Calculated properties

PdRuHf2 in P4/mmm
functional: PET-OMat-S (machine-learned potential)
elastic tensor component C44: 57.86 GPa
νH: 0.363
polycrystalline longitudinal sound velocity: 4.186 km s⁻¹
speed of sound (shear waves, polycrystal): 1.939 km s⁻¹
θD^el: 249.4 K

LaNbO4 (lanthanum orthoniobate) in I41/a
functional: PBEsol
formation enthalpy: -3.22 eV atom⁻¹

CuSbS4 in C2/c
functional: HSE06+D3(BJ)
bulk modulus K: 22 GPa

GaZn2Rh6Hf3 in Immm
functional: r2SCAN
longest Zn bond length in the first coordination shell: 2.707 angstrom

K4CsCl5 in Immm
functional: PBEsol
static relative permittivity: 6.2

Ca3GeO5 in P-43m
functional: r2SCAN
electron effective mass: 0.43 m_0

AlRu2Nb in Fm-3m, +1.5% uniaxial strain along [111]
functional: optB88-vdW
density of electronic states g(E) within roughly 0.2 eV on either side of the Fermi level: 0.075 states/eV per atom
E_strain: 2.676 meV/atom
axial stress under uniaxial loading (tensile positive): 3.814 GPa

La2Hf2O7 (LHO) in C2/m
functional: HSE06
calculated band-gap energy: 5.66 eV
experiment: La2Hf2O7 (amorphous): optical gap = 5.18 eV (film, indirect, as-grown, transmittance Tauc plot)

corundum-type divanadium trioxide in R-3c
functional: r2SCAN
remark: without LO-TO splitting
highest phonon wavenumber at q = 0 (without LO–TO splitting): 570 1/cm

Rb2AuBr in Cmcm
functional: PET-MAD-S 1.6 (machine-learned potential)
cell volume per atom: 39.3 Å³ per atom

Na2Te in P4/nmm
functional: HSE06
calculated band-gap energy: 2.36 eV

Sc2N in P-3m1
functional: AM05
density of electronic states g(E) within roughly 0.2 eV on either side of the Fermi level: 0.955 states/eV per atom
average vF: 2.446 10⁵ m/s
polycrystalline shear modulus in the Voigt-Reuss-Hill approximation: 31.70 GPa
VRH Young's modulus: 86.02 GPa
elastic tensor component C11: 234.0 GPa
elastic tensor component C12: 64.85 GPa

Be3Ba3AsP2H3 in R3
functional: SG4
calculated direct band gap: 1.891 eV

TaAu5 in C2/m, at 12 GPa
functional: r2SCAN
unit-cell parameter a: 12.16 angstrom
unit cell dimension b: 2.831 angstrom
unit-cell parameter c: 5.943 angstrom
ρ_calc: 19.52 g/cm^3
average nearest-neighbor distance: 2.805 angstrom
minimum distance from Au to its nearest neighbors: 2.792 angstrom

YLaAg4 in F-43m
functional: PBEsol
formation enthalpy: -0.19 eV atom⁻¹

Ru4NbY3 in P4/mmm
functional: PET-OMat-S (machine-learned potential)
formation enthalpy: -0.29 eV atom⁻¹

Mg2Zn4SeTe5 in P3m1
functional: PET-OMAD-S (machine-learned potential)
bulk modulus K: 44 GPa

BiPb2Sr in P4/mmm, +1.6% biaxial strain in the (110) plane
functional: vdW-DF-C09
average vF: 6.398 10⁵ m/s
E_strain: 4.201 meV/atom
avg. in-plane stress (+ = tension): 1.311 GPa

PbInTe in C2/m
functional: r2SCAN+rVV10
density of electronic states g(E) within roughly 0.4 eV on either side of the Fermi level: 0.186 states/eV per atom
maximum zone-centre phonon frequency ω_max of the modelled cell: 170.9 1/cm

NaZr2N3 in P-3m1
functional: r2SCAN
unit-cell parameter a: 3.278 angstrom
unit-cell parameter c: 8.340 angstrom
ρ_calc: 5.295 g/cm^3
average nearest-neighbor distance: 2.246 angstrom
mean separation ⟨d⟩ between zirconium and its 6 closest neighbors: 2.252 angstrom

chalcopyrite CuGaS2 in I-42d
functional: MACE-MPA-0 (machine-learned potential)
formation enthalpy: -0.59 eV atom⁻¹

Mg3HgSe3Te in P3m1, -2.4% biaxial strain in the (11-20) plane
functional: vdW-DF-cx
calculated direct band gap: 0.505 eV

PtFeF6 in R-3
functional: r2SCAN
remark: without LO-TO splitting
highest phonon wavenumber at q = 0 (without LO–TO splitting): 514 1/cm

Cd3MgO4 in P-43m
functional: PET-OMAD-S (machine-learned potential)
polycrystalline shear modulus in the Voigt-Reuss-Hill approximation: 23.10 GPa
VRH Young's modulus: 64.67 GPa
elastic tensor component C11: 123.4 GPa
elastic tensor component C12: 99.18 GPa
elastic tensor component C44: 35.57 GPa
νH: 0.400

Sn2Se5 in C2/m
functional: PBEsol
electron effective mass: 0.14 m_0

Na4OBrI in I4mm
functional: DD-r2SCANH
calculated band-gap energy: 5.00 eV

antiperovskite AgMn3N in Pm-3m
functional: HSE06
remark: not the ground state
magnetization M: 2.25 μB/atom

Cr4Te5Se3 in R3
functional: SevenNet-0 (machine-learned potential)
speed of sound (shear waves, polycrystal): 2.198 km s⁻¹
θD^el: 257.3 K

SrMgSb in I4/mmm
functional: HSEsol
calculated band-gap energy: 0.00 eV

Mo2S2SeTe in P3m1
functional: LDA
formation enthalpy: -0.55 eV atom⁻¹

ZnBeS2 in P-4m2
functional: PET-OMat-S (machine-learned potential)
elastic tensor component C44: 58.70 GPa
νH: 0.260
polycrystalline longitudinal sound velocity: 6.486 km s⁻¹
speed of sound (shear waves, polycrystal): 3.693 km s⁻¹
θD^el: 473.5 K

RbCuSe in I4/mmm
functional: r2SCAN+D3(BJ)-ATM
harmonic mean of the directional hole effective masses: 2.595 m_0